Computed values

We ran harmonic transition-state theory on r²SCAN+rVV10//rev-vdW-DF2 on C–F bond cleavage in chemisorbed CF, leaving C and F adatoms on Ir(100) (remark: the same calculation in rev-vdW-DF2 missed its lab check on barriers) and found that its decadic logarithm of the forward rate coefficient in s⁻¹ at 200 °C is -1.5, its decadic logarithm of the forward rate coefficient in s⁻¹ at 300 °C is 1.1, its decadic logarithm of the forward rate coefficient in s⁻¹ at 400 °C is 2.9 and its base-10 logarithm of the per-site reverse rate constant in s⁻¹ at 300 °C and unit coverages is -0.5.